First-principles data

## Si-N bond breaking by H<sub>2</sub>PO<sub>4</sub>⁻(aq) in SiCN modeled as a Si(CH<sub>3</sub>)(NH<sub>2</sub>)<sub>2</sub>-NHSiH<sub>3</sub> cluster, 3 further explicit waters, etchant at 1 mol/L, associative path
B3LYP-D4/C-PCM results
remark: this method missed its lab check; probably overstates the barrier, as another protonated group would leave first; ωB97M-V's Si-N barriers are far below those from measured etch rates
free energy rise between the two structures that determine the ωB97M-V barrier (25 °C): 30.4 kJ/mol

## Si–O bond-breaking reaction of the HF<sub>2</sub>⁻ anion with the aluminum silicate cluster SiF<sub>3</sub>-OAl(OH)<sub>2</sub>(H<sub>2</sub>O) in water, 3 further explicit waters, etchant at 1 mol/L, associative path
B3LYP-D4/C-PCM results
remark: this method missed its lab check; another path, with a much lower barrier, may be taken instead; the metal has fewer neighbors than in many solids, so may react far more easily than its film; the metal may hold too few waters; forms with a further bridge, which can be much lower, were left out
free energy rise between the two structures that determine the ωB97M-V barrier (25 °C): 46.8 kJ/mol

## aqueous etching reaction in which HF acts with H<sub>3</sub>PO<sub>4</sub> to split the Si–N bond of SiF<sub>3</sub>-N(SiH<sub>3</sub>)<sub>2</sub> (a model cluster for Si3N4), 3 further explicit waters, etchant at 1 mol/L, its parts already together, associative path
B3LYP-D4/C-PCM results
remark: this method missed its lab check; another of the molecules may react from a side branch more easily; ωB97M-V's Si-N barriers are far below those from measured etch rates
free energy rise between the two structures that determine the ωB97M-V barrier (25 °C): 37.1 kJ/mol

## Zr–O bond cleavage in Zr(OH)<sub>3</sub>-OZr(OH)<sub>3</sub> (a cluster model of ZrO<sub>2</sub>) by H<sub>3</sub>PO<sub>4</sub> in aqueous solution, 4 further explicit waters, etchant at 1 mol/L, a path on which the metal first binds the new group
B3LYP-D4/C-PCM results
remark: this method missed its lab check; a lower path may exist; the metal has fewer neighbors than in many solids, so may react far more easily than its film; the metal may hold too few waters; ωB97M-V's barriers on metals are below measured ones; forms with a further bridge, which can be much lower, were left out
free energy rise between the two structures that determine the ωB97M-V barrier (25 °C): 37.7 kJ/mol